First-principles data

ωB97X-D3(BJ) gives the gas-phase ligand exchange SiH2ClCH2CH3 + Zn(C2H5)2 → SiH2(CH2CH3)2 + Zn(C2H5)Cl a reaction entropy at 298 K and 1 bar of -17.5 J/(mol K) and a zero-point contribution to the reaction enthalpy of 2.8 kJ/mol.
ωB97X-D3(BJ) gives the gas-phase protolysis WHCp2F + HF → WCp2F2 + H2 a reaction entropy at 298 K and 1 bar of -31.4 J/(mol K) and a zero-point contribution to the reaction enthalpy of -13.0 kJ/mol.
ωB97X-D3(BJ) predicts that the gas-phase protolysis InCp + CH3C(O)OH → In(CH3C(O)O) + CpH has a reaction entropy at 298 K and 1 bar of 13.8 J/(mol K) and a zero-point contribution to the reaction enthalpy of -3.6 kJ/mol.
ωB97X-D3(BJ) predicts that TiBr3F + HF → TiBr2F2 + HBr (gas-phase protonolysis) has a reaction entropy at 298 K and 1 bar of 9.0 J/(mol K) and a zero-point contribution to the reaction enthalpy of -4.8 kJ/mol.
ωB97X-D3(BJ) gives the gas-phase abstraction Sn(CH3)4 + O → Sn(CH2)(CH3)3 + OH a reaction entropy at 298 K and 1 bar of 56.9 J/(mol K) and a zero-point contribution to the reaction enthalpy of -14.3 kJ/mol.
ωB97X-D3(BJ) gives W(CH3)5(NH2) + NH3 → W(CH3)4(NH2)2 + CH4 (gas-phase protonolysis) a reaction entropy at 298 K and 1 bar of -23.7 J/(mol K) and a zero-point contribution to the reaction enthalpy of 4.5 kJ/mol.
ωB97X-D3(BJ) gives ZrF4 + SiH(CH3)3 → ZrHF3 + SiF(CH3)3 (gas-phase ligand exchange) a reaction entropy at 298 K and 1 bar of 11.2 J/(mol K) and a zero-point contribution to the reaction enthalpy of -4.1 kJ/mol.
PBE0-D3(BJ) predicts that the gas-phase reaction LaCp2(OiPr) → LaCp2 + OiPr (remark: not checked against measurements) has a reaction entropy at 298 K and 1 bar of 170 J/(mol K).
ωB97X-D3(BJ) gives the gas-phase oxidative addition Rh(C2H4)2(acac) + Si2H6 -> Rh(C2H4)2(SiH3)2(acac) (acac = acetylacetonate) (acac: acetylacetonate) a reaction entropy at 298 K and 1 bar of -178.4 J/(mol K) and a zero-point contribution to the reaction enthalpy of 11.4 kJ/mol.
ωB97X-D3(BJ) gives the gas-phase silylation YCp3 + SiH4 → Y(SiH3)Cp2 + CpH a reaction entropy at 298 K and 1 bar of 89.2 J/(mol K) and a zero-point contribution to the reaction enthalpy of -0.1 kJ/mol.
ωB97X-D3(BJ) predicts that ReCl5 + AlI3 → ReCl4I + AlClI2 (gas-phase ligand exchange) has a reaction entropy at 298 K and 1 bar of 19.0 J/(mol K) and a zero-point contribution to the reaction enthalpy of -0.3 kJ/mol.
ωB97X-D3(BJ) gives the gas-phase oxidative addition IrCp + CH3CH2I → Ir(C2H5)CpI a reaction entropy at 298 K and 1 bar of -208.2 J/(mol K) and a zero-point contribution to the reaction enthalpy of 6.5 kJ/mol.